Q: What does DFT-PBEsol give for Ta₂NbP₃ (P6̄2m, hexagonal)?
A: The density of electronic states g(E) within roughly 0.4 eV on either side of the Fermi level is 0.212 states/eV per atom.

Task: estimate the DFT (LDA) result for Mn₂AsCl (P4mm, tetragonal) (-1.2% equibiaxial strain in (001)) (remark: doubtful).
Answer: density of electronic states g(E) within roughly 0.4 eV on either side of the Fermi level 0.480 states/eV per atom

Task: estimate the WC result for Ni7AuIn4 (P2/m) (+4.5% shear strain between [100] and [010]).
Answer: density of electronic states g(E) within roughly 0.4 eV on either side of the Fermi level 0.713 states/eV per atom

Q: What does DFT-PBE give for Pt4Ni4Ge3Sn5 (Pm)?
A: The density of electronic states g(E) within roughly 0.4 eV on either side of the Fermi level is 0.440 states/eV per atom.

Q: What does LAK give for Re₃P (I4̄2m, tetragonal)?
A: The density of electronic states g(E) within roughly 0.4 eV on either side of the Fermi level is 0.537 states/eV per atom.

Q: What does DFT (r2SCAN) give for HfTi₂VS₈ (Pmmm, orthorhombic) (+2% equibiaxial strain in (100)) (remark: doubtful: the average over energy may be far from the value at the Fermi level itself, and can even change the other way)?
A: The density of electronic states g(E) within roughly 0.4 eV on either side of the Fermi level is 0.307 states/eV per atom and the spin polarisation near the Fermi level is 70.44 %.

Q: What does WC give for cobalt pentlandite (Co₉S₈) (+1.5% equibiaxial strain in (110))?
A: The density of electronic states g(E) within roughly 0.4 eV on either side of the Fermi level is 0.445 states/eV per atom.

Q: What does DFT-PBE give for YMn₂Ge₂C (P4/mmm, tetragonal) (AFM, alternating (001) planes)?
A: The density of electronic states g(E) within roughly 0.4 eV on either side of the Fermi level is 0.672 states/eV per atom, the maximum local spin moment is 0.657 Bohr magnetons and the total energy relative to the ferromagnetically initialized calculation is 3.68 meV per Mn atom.